DFT results

* Li2PdH4 in I4/mmm, (101) surface, 11.0 Å film: PBEsol conduction band minimum below the vacuum level 3.9 eV
* AlB2N3 (010) in Cm, #8, 6.6 Å thick film: LDA conduction band minimum below the vacuum level 2.9 eV
* SnO in Pmn2_1, #31, 2D form, thickness of 3 layers: HSE06@PBE conduction band minimum below the vacuum level 3.0 eV [observed: SnO (P4/nmm): electron affinity = 3.8 eV (printed film about 4 nm thick, UPS)]
* SnHfO4 (100) in Cmmm, #65, 13.7 Å thick film: PBE conduction band minimum below the vacuum level 6.1 eV